Computed values

O vacancy with added F near the interface of SiO2 on Si0.75Ge0.25(001) strained to Si, depth in a-SiO$_2$ = 1.8 Å, relative to interface 1 / TASK (remark: one site in one model; its depth differs with its charge; the same calculation in HSE06 missed its lab check) / energy of the +1/0 transition level relative to the valence-band edge of Si$_{0.75}$Ge$_{0.25}$ 0.26 eV